| Formula | Symmetry | System | Theory | Calculated band gap [eV] | measured |
|---|---|---|---|---|---|
| rubidium zinc oxide Rb2ZnO2 | Ibam | - | evGW0@r2SCAN | 4.2 | - |
| β-As2Te3 | R-3m | +1.6% biaxial strain in the (0001) plane, other dimensions held | HISS | 0.6 | unstrained As2Te3 (amorphous): optical gap 0.83 eV (300 K, liquid quenched) |
| Hf-Ag compound HfAg2 | P6/mmm | lattice fixed to that of HfCu2 | HSE06 | 0.0 | - |
| ordered BaSe0.75Te0.25 | I4/mmm | uniaxial [110] strain of +0.5% | HSE06 | 2.6 | - |
| sodium gold chloride NaAu2Cl3 | I4/mmm | - | HSEsol | 1.8 | - |
| potassium iridium sulfide KIrS2 | R3m | +3% strain along the [0001] axis, no transverse cell relaxation | SCAN | 1.5 | - |
| Rb2NaInICl3 | Pm | - | HSE06 | 4.2 | - |
| Bi1 Br1 Cd1 S2 | C2/m | - | HSE06 | 2.6 | - |